crystal & space group & system & method & result \\
\hline
Ba$_2$MgZnAs$_2$F$_2$ & P-4m2 & - & r2SCAN & electronic dielectric permittivity ε$_{el}$ (r2SCAN meta-GGA) 6.19 \\
Mn$_5$O$_6$(TeO$_3$)$_2$ & P-1 & - & r²SCAN+U+rVV10 & largest atomic magnetic moment 3.32 μ_B; magnetization 0.00 T; energy change from FM to the most stable non-FM ordering -22 meV per magnetic atom \\
NaInAl$_2$Se$_4$ & I422 & - & HSE06 & calculated smallest direct band-gap energy E$_g$,dir 2.23 eV \\
CsHf$_2$Ti$_4$GaSi$_9$Te$_2$ & P-4m2 & - & r²SCAN+rVV10 & formation energy -0.67 eV/atom \\
AgCuHgSiSe4 & I-4 & - & r2SCAN & magnetic moment 0.00 Bohr magnetons per atom \\
Bi$_2$Ti$_2$O$_7$ (bismuth pyrotitanate) & Cc & (10-1) surface & r2SCAN & surface energy σ 0.84 J/m2 \\
MgTiVO$_4$ & P4$_1$22 & - & r²SCAN+U & V/N 10.9 Å³ per atom \\
CaMn$_2$P$_2$ & P-3m1 & - & HSE06 & calculated smallest direct band-gap energy E$_g$,dir 1.54 eV \\